According to r²SCAN, PtIrCa2Ge4 in Amm2, #38 has a resistivity times mean free path along worst axis of 21.1 ×10⁻¹⁶ Ω m².
According to r²SCAN, Zr4Mg3 in P6_3/m, #176 has a resistivity times mean free path along worst axis of 41.0 ×10⁻¹⁶ Ω m².
According to r²SCAN, Sr2Ni3CuSb4 in P-4m2 has a resistivity times mean free path along worst axis of 26.2 ×10⁻¹⁶ Ω m².
According to r²SCAN, Ru2Sc3Si4 in C2/m, #12 has a resistivity times mean free path along worst axis of 35.0 ×10⁻¹⁶ Ω m².
At the r²SCAN level, ZnCu2Ti2 in I4/mmm, #139 shows a resistivity times mean free path along worst axis of 14.7 ×10⁻¹⁶ Ω m².
At the r²SCAN level, IrRu2 in Cm, #8 shows a resistivity times mean free path along worst axis of 7.05 ×10⁻¹⁶ Ω m².
According to r²SCAN+rVV10, CsCdAmTe3 in Cmcm has a resistivity times mean free path along worst axis of 547 ×10⁻¹⁶ Ω m² and a spin polarisation of current of 100 %.
At the r²SCAN level, MnHf6Ge2 in P-62m, #189 shows a resistivity times mean free path along worst axis of 58.3 ×10⁻¹⁶ Ω m² and a spin polarisation of current of 27 %.
According to r²SCAN, LaRh2AsP in P4/nmm has a resistivity times mean free path along worst axis of 35.5 ×10⁻¹⁶ Ω m² and a spin polarisation of current of 16 %.
At the r²SCAN level, Zr3RuCu in Cmcm shows a resistivity times mean free path along worst axis of 21.5 ×10⁻¹⁶ Ω m².
At the r²SCAN level, Pd2CoTe4 in C2/m, #12 shows a resistivity times mean free path along worst axis of 25.9 ×10⁻¹⁶ Ω m².
According to r²SCAN, La2Sc2Si2O in I4/mmm has a resistivity times mean free path along worst axis of 53.1 ×10⁻¹⁶ Ω m² and a spin polarisation of current of 34 %.
According to r²SCAN, Rh3Te2 in Cmcm has a resistivity times mean free path along worst axis of 24.6 ×10⁻¹⁶ Ω m².
At the r²SCAN level, PtCoCaGe2 in I-4m2, #119 shows a resistivity times mean free path along worst axis of 22.4 ×10⁻¹⁶ Ω m².
At the r²SCAN level, IrRu3Ti4 in Pmmm, #47 shows a resistivity times mean free path along worst axis of 22.6 ×10⁻¹⁶ Ω m².
At the r²SCAN level, PtPd3Ge2 in Ibam, #72 shows a resistivity times mean free path along worst axis of 51.0 ×10⁻¹⁶ Ω m².
According to r²SCAN, Zn3AuIr2Zr3 in P-62m, #189 has a resistivity times mean free path along worst axis of 25.3 ×10⁻¹⁶ Ω m².
According to r²SCAN, AlV4GeC2 in P-6m2, #187 has a resistivity times mean free path along worst axis of 49.2 ×10⁻¹⁶ Ω m².
According to r²SCAN, InCu3Pd4 in P4/mmm, #123 has a resistivity times mean free path along worst axis of 14.2 ×10⁻¹⁶ Ω m².
According to r²SCAN+rVV10, ZrY2Rb3S6 in C2/m, #12 has a resistivity times mean free path along worst axis of 88.4 ×10⁻¹⁶ Ω m².
At the r²SCAN level, BaPt6B4 in P-3m1 shows a resistivity times mean free path along worst axis of 19.3 ×10⁻¹⁶ Ω m².
According to r²SCAN, Cd4Ca5Sr in P4/mmm, #123 has a resistivity times mean free path along worst axis of 17.7 ×10⁻¹⁶ Ω m².
According to r²SCAN, Ag7Au4Sb in C2/m has a resistivity times mean free path along worst axis of 15.9 ×10⁻¹⁶ Ω m².
At the r²SCAN level, monoclinic Nb6C5 in C2/m, #12 shows a resistivity times mean free path along worst axis of 20.3 ×10⁻¹⁶ Ω m².
At the r²SCAN level, Ir2Sr3C in C2/c, #15 shows a resistivity times mean free path along worst axis of 91.1 ×10⁻¹⁶ Ω m².
According to r²SCAN, AlIn2Sc in P4/mmm, #123 has a resistivity times mean free path along worst axis of 13.7 ×10⁻¹⁶ Ω m².
At the r²SCAN level, CuTmSi in P6_3/mmc, #194 shows a resistivity times mean free path along worst axis of 59.8 ×10⁻¹⁶ Ω m².
At the r²SCAN level, TaNbMn in I4mm shows a resistivity times mean free path along worst axis of 19.6 ×10⁻¹⁶ Ω m².
According to r²SCAN, Zn8ScY3 in R3m, #160 has a resistivity times mean free path along worst axis of 18.7 ×10⁻¹⁶ Ω m².
At the r²SCAN level, Mg4Sr3Ge4 in Immm, #71 shows a resistivity times mean free path along worst axis of 493 ×10⁻¹⁶ Ω m².
At the r²SCAN level, AlGa2ZnLa in I-4m2, #119 shows a resistivity times mean free path along worst axis of 24.0 ×10⁻¹⁶ Ω m².
According to r²SCAN, BiSn4Ba3 in I4/mcm, #140 has a resistivity times mean free path along worst axis of 64.9 ×10⁻¹⁶ Ω m².